crystal, case, functional, remark, average anion displacement relative to the cations [angstrom], effective anion charge averaged over the switching path [e]
polar orthorhombic (Pca21) Hf₀.₅Zr₀.₅O₂ with Ce on 6.25% of the cation sites, "(001) film, -1% biaxial strain, Hf₁₅Zr₁₅Ce₂O₆₄ SQS cell, homogeneous polarization switching via the tetragonal phase", r²SCAN+rVV10, -, 0.572, -1.99
polar orthorhombic (Pca21) ZrO2 with Ce on 6.25% of the cation sites, "(111) film at +2% biaxial strain, one quasi-random Zr30Ce2O64 cell, uniform polarization reversal through the tetragonal structure", r²SCAN+rVV10, the tetragonal structure is distorted, 0.504, -1.95
wurtzite AlN with Mg on 4.17% of the cation sites and Sn on 4.17% of the cation sites, "stress-free, one quasi-random Al44Mg2Sn2N48 cell, uniform polarization reversal through the layered hexagonal structure", r²SCAN+rVV10, -, 1.184, -2.97
polar Pca2₁ HfO₂ containing Mg on 3.12% of cation sites together with compensating O-site vacancies on 1.56% of O sites, "biaxially strained (-2%) (001) film, single Hf₃₁MgO₆₃ SQS, coherent polarization reversal, O-crossing path through Pbcm (cation planes traversed)", r²SCAN+rVV10, -, 0.684, -1.96
"HfO₂ in the polar orthorhombic Pca2_1 structure with Gd replacing 6.25% and Sc replacing 6.25% of the cations, charge-balanced by vacancies on 3.12% of the O sites", "stress-free, one Hf₂₈Gd₂Sc₂O₆₂ SQS, homogeneous ferroelectric reversal, oxygen shifting across the cation planes via the Pbcm phase", r²SCAN+rVV10, -, 0.742, -2.02
polar orthorhombic (Pca21) Hf0.5Zr0.5O2 with Gd on 12.5% of the cation sites and Ta on 12.5% of the cation sites, "stress-free, one quasi-random Hf12Zr12Gd4Ta4O64 cell, uniform polarization reversal through the tetragonal structure", r²SCAN+rVV10, -, 0.567, -1.97
polar Pca2₁ HfO₂ containing Y on 6.25% of cation sites together with compensating O-site vacancies on 1.56% of O sites, "stress-free cell, one SQS of composition Hf₃₀Y₂O₆₃, uniform +P to -P reversal, polar ↔ spacer layers", r²SCAN+rVV10, -, 0.538, -1.94
polar orthorhombic (Pca21) Hf0.5Zr0.5O2 with Ca on 3.12% of the cation sites and compensating vacancies on 1.56% of the O sites, "(001) film at -1% biaxial strain, one quasi-random Zr16Hf15CaO63 cell, uniform polarization reversal through the tetragonal structure", r²SCAN+rVV10, -, 0.543, -2.00
polar orthorhombic (Pca21) ZrO₂ with Ti on 6.25% of the cation sites, "biaxially strained (-2%) (001) film, single Zr₃₀Ti₂O₆₄ SQS, coherent polarization reversal, O-crossing path through Pbcm (cation planes traversed)", r²SCAN+rVV10, -, 0.672, -1.96
orthorhombic Pca2₁ HfO₂, "film orientation (001), biaxial strain +2%, switching mode uniform, path with polar and spacer layers exchanged", r²SCAN+rVV10, -, 0.530, -1.86
"HfO₂ in the polar orthorhombic Pca2_1 structure with La replacing 6.25% and Al replacing 6.25% of the cations, charge-balanced by vacancies on 3.12% of the O sites", "stress-free cell, one SQS of composition Hf₂₈La₂Al₂O₆₂, uniform +P to -P reversal, polar ↔ spacer layers", r²SCAN+rVV10, the polar phase is strongly distorted; includes an atom's hop to another site, 0.470, -1.96
polar orthorhombic (Pca21) HfO₂ with Ce on 3.12% of the cation sites, "stress-free, one Hf₃₁CeO₆₄ SQS, homogeneous ferroelectric reversal, oxygen shifting across the cation planes via the Pbcm phase", r²SCAN+rVV10, -, 0.697, -2.05